According to r²SCAN, a neutral vacancy on the palladium sublattice (V_Pd) (site 4 of 4) in Pd9ZrLa2 (P4/mmm, #123) (24-atom supercell) has a mean radial shift ⟨Δr⟩ of the defect's first neighbours (negative if inward) of -0.020 angstrom and a maximum atomic displacement in the host lattice of 0.114 angstrom.
At the r²SCAN level, a neutral vacancy on the tungsten sublattice (V_W) in WYO4 (C2/c, #15) (24-atom supercell) shows a mean radial shift ⟨Δr⟩ of the defect's first neighbours (negative if inward) of 0.286 angstrom and a maximum atomic displacement in the host lattice of 0.384 angstrom.
At the GGA-PBEsol level, a neutral vacancy on the manganese sublattice (V_Mn) (site 4 of 4) in Mn8Ta3Ti (P3m1, #156) (36-atom supercell) shows a mean radial shift ⟨Δr⟩ of the defect's first neighbours (negative if inward) of -0.041 angstrom and a maximum atomic displacement in the host lattice of 0.097 angstrom.
At the r²SCAN level, a neutral vacancy on the platinum sublattice (V_Pt) in AgAu4Pt (Cmmm, #65) (36-atom supercell) shows a mean radial shift ⟨Δr⟩ of the defect's first neighbours (negative if inward) of -0.032 angstrom and a maximum atomic displacement in the host lattice of 0.048 angstrom.
According to r²SCAN, neutral hafnium on the zirconium site (Hf_Zr) (site 1 of 4) in ordered Hf0.375Zr0.5Ti0.125N (Cm, #8) (48-atom supercell) has a mean radial shift ⟨Δr⟩ of the defect's first neighbours (negative if inward) of -0.038 angstrom and a maximum atomic displacement in the host lattice of 0.039 angstrom.
At the r²SCAN level, a neutral vacancy on the scandium sublattice (V_Sc) in AgPd2Sc (P4/mmm, #123) (32-atom supercell) shows a mean radial shift ⟨Δr⟩ of the defect's first neighbours (negative if inward) of -0.019 angstrom and a maximum atomic displacement in the host lattice of 0.083 angstrom.
At the r²SCAN level, a neutral Fe-on-Zn antisite in ZnFePO5 (P-1) (32-atom cell) shows a mean radial shift ⟨Δr⟩ of the defect's first neighbours (negative if inward) of 0.000 angstrom and a maximum atomic displacement in the host lattice of 0.463 angstrom.
At the r²SCAN level, a neutral Nb vacancy in NbIrCo4 (F-43m) (24-atom cell) shows a mean radial shift ⟨Δr⟩ of the defect's first neighbours (negative if inward) of -0.018 angstrom and a maximum atomic displacement in the host lattice of 0.087 angstrom.